First-principles data

Compound  Symmetry  Theory  Result  experiment
RbUO3Cl  P21/m  r²SCAN  net magnetic moment μ 0.0 μB/atom  -
Sr3HgTa2O9  P-3m1  r²SCAN  m_e* 0.70 m₀  -
ScHf2Sb  I-4  r²SCAN  calculated VBM–CBM gap 0.0 eV  -
Lu2ZrSb2  P4/nmm  PBEsol with the coupling to phonons  γ 6.33 mJ/(mol K²)  -
RbCl3  I4/mcm  G₀W₀@r2SCAN, before the exciton  calculated fundamental gap from G0W0 without electron–hole interaction 5.09 eV  -
CsXeF7  P213  r²SCAN  optical dielectric constant 2.44; frequency of the lowest Γ-point optical mode 36 cm^-1; highest optical phonon frequency for q → 0 including the nonanalytic term 567 cm^-1; average frequency ω_avg of the polar lattice vibrations 65 cm^-1  -
KTaWO6  R3m  r²SCAN  net magnetic moment μ 0.0 μB/atom  -
ordered Rb0.5K0.5GeCl3  P21/m  HSE06  calculated VBM–CBM gap 4.5 eV  -
Te3Cl2  P21/c  an independent-particle absorption spectrum (r2SCAN+D4, shifted to HSE06's gap)  high-frequency dielectric constant ε_∞ in the independent-particle approximation 9.28; static birefringence Δn (IPA) 0.806; long-wavelength refractive index (IPA) 3.05; calculated absorption onset relative to the band gap 0.07 eV  electronic permittivity 6
Y2Be3Si6O18  P6/mcc  r2SCAN, of the electrons alone, at long wavelengths  optical index n 1.583; n_max − n_min 0.033  -
V3Ga2Al7  I4/mmm  r²SCAN  volume 14 Å^3/atom  -
K2MoS2  R-3  r²SCAN  formation enthalpy -0.8 eV/atom  -
NbBeB  P-6m2  PBEsol, Reuss's bound at 300 K  PBEsol Reuss bulk modulus K_R at 300 K 230 GPa  -
La2CF  P-3m1  r²SCAN  formation energy ΔE_cp relative to the most competing phases 24 meV/atom; total density of states (TDOS) at E_F 0.42 per eV per atom  -
Cs2AuF  Pmmm  r2SCAN+rVV10  volume 33 Å^3/atom  -
LaGaTeO6  P312  a calculation of effective masses (r2SCAN on HSE06's structure, without spin-orbit coupling)  minimum eigenvalue of the hole effective-mass tensor 3.27 m₀; highest hole effective mass in any crystal direction 3.83 m₀; energy separation to the next band at the valence band maximum 0.18 eV; smallest vertical gap to the next band up among states near the conduction band edge 1.33 eV; minimum splitting between the top two valence bands near the VBM 0.02 eV  -
BaRhIrP2  P3121  r²SCAN  crystallographic density D_x 8.35 g/cm³; formation energy ΔE_cp relative to the most competing phases 39 meV/atom; cohesion energy 5.29 eV/atom  -
ThAuPo  P4/nmm  r²SCAN  volume 29 Å^3/atom  -
KZnVO4  I-4  r²SCAN  net magnetic moment μ 0.0 μB/atom  -
LuZrPd2  Fm-3m  anisotropic Eliashberg theory in PBEsol  superconducting transition temperature from anisotropic Eliashberg theory 3.4 K  -
ScNbN2  R-3m  r²SCAN  volume 11 Å^3/atom  -
Ca2IrH6  Fm-3m  PBEsol  volume 10 Å^3/atom  -
HgTeO3  Aem2  r2SCAN+rVV10  crystallographic density D_x 8.51 g/cm³; formation energy ΔE_cp relative to the most competing phases 82 meV/atom; cohesion energy 3.16 eV/atom  HgTeO3 (phase not stated): density 7.66 g/cm³
HfAu2Zn  P4/mmm  r²SCAN  crystallographic density D_x 15.27 g/cm³; cohesion energy 4.06 eV/atom  -